Computed values

Within MACE-MPA-0 (machine-learned potential), Y₃LuNi₁₆Cd₄ (No. 215) is found to have a formation energy of -0.3 eV/atom.